LAK on r²SCAN geometries run on amorphous InGaZnO₄, Zn atom (neighbours O at 1.93, 1.95, 1.98 and 2.03 Å; H at 1.80 Å; nearest metal Ga at 2.74 Å; 1.8 Å from the defect) at interstitial H (charge 0; as H on metal; nearest metals Zn at 1.8 Å, Ga at 2.5 Å, Ga at 2.6 Å, Ga at 2.8 Å and Zn at 2.9 Å) (remark: a learned potential made the glass; the structure isn't a minimum in HSE06; the isotropic part lacks core polarization; this form is never the stable one in HSE06) finished: Fermi contact term a_iso for ⁶⁷Zn = -49.4 MHz, principal ⁶⁷Zn HFCC (smallest in magnitude) = -31.8 MHz, principal ⁶⁷Zn HFCC (middle in magnitude) = -51.4 MHz, zinc-67 principal hyperfine parameter A of largest magnitude = -65.0 MHz